First-principles data

1. bare Ge(100), with buckled dimers (p(2×2)), Br atom (bonded to Ge of the surface; one of 2 alike) of reacted Br2 (split into 2 × Br (on Ge)), coverage 0.78 per nm²: r²SCAN ΔSCF on r²SCAN+rVV10 geometries (remark: not checked against measurements; other products may be lower) core-level Br 3d5/2 binding-energy shift (relative to Br bonded to Br in gaseous Br2) -4.09 eV, initial-state part of the Br 3d5/2 shift (relative to Br bonded to Br in gaseous Br2) -1.59 eV, final-state (screening) part of the Br 3d5/2 shift (relative to Br bonded to Br in gaseous Br2) -2.50 eV